Calculated properties

Hf2CN (space group P4/mmm, No. 123) by r2SCAN meta-GGA -> modulus of rigidity (G) 205 GPa, modulus of elasticity in tension 490 GPa
YAl2N3 (space group Cmc21, No. 36) by r2SCAN meta-GGA -> modulus of rigidity (G) 82 GPa, modulus of elasticity in tension 214 GPa